Calculated properties

According to TASK on r²SCAN geometries, the (111) lamella of four hexagonal-stacked layers in InAs (F-43m, no. 216) (two interfaces together, periodic repeat of 56 Å) (remark: not checked against measurements) has a theoretical Eg without the fault of 0.678 eV.
At the HSE06 on r²SCAN geometries level, the shifted (110) antiphase boundary in SiC (F-43m, no. 216) (with a lateral rigid-body shift off the ideal structure, periodically repeated every 30 Å) (remark: not checked against measurements) shows a theoretical Eg without the fault of 2.227 eV.
According to HSE06 on r²SCAN geometries, the IDB*-type inversion domain boundary on the (10-10) plane of CdS (P6_3mc, no. 186) (after a lateral shift from the ideal structure, 2% in-plane biaxial compressive strain, fault spacing 30 Å) (remark: not checked against measurements) has a theoretical Eg without the fault of 2.188 eV.